{"compound": "adsorbate-free 4H-SiC(11-20) surface", "system": "C atom (bonded to 2 C and N, and to C of the surface) of intact adsorbed aniline, adsorbed at an areal density of 0.93/nm²", "method": "r2SCAN ΔSCF on r2SCAN+rVV10 geometries", "C 1s core-level binding energy (CLBE, from the surface's pre-adsorption vacuum level, aligned to one measured peak) [eV]": 292.01, "C 1s binding energy shift relative to the substrate peak [eV]": 4.20, "initial-state part of BE(C 1s) − BE(substrate C 1s) [eV]": 3.49, "final-state term of ΔE_B(C 1s) relative to the substrate peak [eV]": 0.71}
{"compound": "(Mg, Zr) co-doped layered hexagonal AlN with 8.33% Mg and 8.33% Zr on the cation sites, layers held flat", "system": "in-plane lattice fixed to that of wurtzite (0001) at +3% biaxial strain, one Al40Mg4Zr4N48 special quasirandom structure", "method": "GGA-PBEsol", "remark": "not checked against measurements", "energy relative to the wz film [meV per formula unit]": 107.2}
{"compound": "ZnSe (space group F-43m) doped with 6.9×10²⁰ cm⁻³ Na occupying 3.12% of the Zn sublattice", "system": "periodically repeated neutral dopants, lattice constants fixed at the undoped r2SCAN values, no SOC", "method": "HSE06 on r2SCAN geometries", "remark": "this method missed its lab check", "optical band gap widening [eV]": 0.273, "optical effective mass of the valence-band holes [m_e]": 0.740, "bare plasma frequency ω_p [eV]": 1.13}
{"compound": "cubic Y2O3", "space_group": "Ia-3", "system": "Ge_Y–N_O pair, charge +1, spin 1/2, on the Y site with 6 O at a mean 2.28 Å, about C1 symmetry, nucleus: Y with 5 O at 2.18 to 2.34 Å and 1 N at 2.61 Å, 2.61 Å from the atom with the most spin", "method": "r2SCAN on HSE06 geometries", "atomic spin population (Voronoi partitioning) [electrons]": 0.011}